DFT results

WS2 (#194) | rev-vdW-DF2 | CBM effective mass 0.53 m_0
VTiP4O14 (#1) | DFT (r2SCAN) (remark: doubtful) | CBM effective mass 3.73 m_0
LuOBiS2 (P4/nmm), sheet, 1 layer | r2SCAN+rVV10 | CBM effective mass 0.13 m_0
Sc3In5BAl3N12 (#157) | r2SCAN+D3(BJ)-ATM | CBM effective mass 0.21 m_0
NiAs2 (C2/c) | DFT (PBEsol) (remark: doubtful: the gap is so narrow that the bands may be inverted) | CBM effective mass 0.67 m_0
MoWO6 (#31) | DFT-LDA | CBM effective mass 0.75 m_0
Al6P3SbAs2 (#6) | DFT (r2SCAN) | CBM effective mass 0.30 m_0
Mo3WTe4SSe3 (#6) | LAK (remark: doubtful) | CBM effective mass 0.93 m_0
Ge2SSe (#11), 2D slab, 1L | WC | CBM effective mass 0.27 m_0
Ga2Te2ClI (#10), 2D slab, number of layers: 4 | PBE+D3(BJ) | CBM effective mass 0.31 m_0
SnGe2Si5 (Cm) | DFT (PBE) (remark: doubtful: the gap is so narrow that the bands may be inverted) | CBM effective mass 0.20 m_0
InSc2Y3N6 (#8) | DFT (PBE) | CBM effective mass 0.31 m_0
Zr3Si3N8 (R-3m) | revPBE | CBM effective mass 0.52 m_0
Ga2InAlSbAs3 (#6) | DFT (r2SCAN) | CBM effective mass 0.06 m_0
SnZrSrBaO6 (#139) | DFT (r2SCAN) | CBM effective mass 0.33 m_0
In2AlScO6 (#146) | DFT (PBEsol) | CBM effective mass 0.30 m_0
PtSnS4 (#10) | GLLB-SC | CBM effective mass 0.49 m_0
SnGeSi2O8 (#71) | DFT (r2SCAN) | CBM effective mass 0.33 m_0
Ge4STeSe2 (#6) | DFT-LDA (remark: doubtful) | CBM effective mass 0.20 m_0
BN (P-6m2), sheet, 2 layers | non-SCC DFTB+LJ (tight binding) | CBM effective mass 0.54 m_0
AlInSc3N5 (#107) | DFT (PBEsol) (remark: doubtful: the gap is so narrow that the bands may be inverted) | CBM effective mass 0.24 m_0
AlGa2InO6 (#8) | WC | CBM effective mass 0.24 m_0
low quartz (SiO2) | RPBE | CBM effective mass 0.51 m_0; vs experimental value: SiO2 (amorphous): electron mass = 0.5 m_e (film, tunnelling effective mass, thermally grown thin oxide, Fowler-Nordheim tunnelling)
Cd3CaC4O12 (#2) | DFT (PBE) | CBM effective mass 0.71 m_0
CaBaLi2H6 (#225) | DFT (PBEsol) | CBM effective mass 0.41 m_0
CdZn3Se2S2 (#6) | DFT (PBEsol) | CBM effective mass 0.12 m_0
K3CsSeS5 (#8) | DFT (PBEsol) | CBM effective mass 0.61 m_0
Al2InGaSe4, sheet | PBE+D3(BJ) | CBM effective mass 0.47 m_0
NbTaY2O8 (#2) | DFT (PBE) (remark: doubtful) | CBM effective mass 0.70 m_0
Al3In3WO12 (R3) | TPSS | CBM effective mass 0.35 m_0
Sn3SiO8 (C2) | mBJ | CBM effective mass 0.39 m_0
WMoS2Se2 (Cm), sheet, 2 layers | optB88-vdW | CBM effective mass 0.48 m_0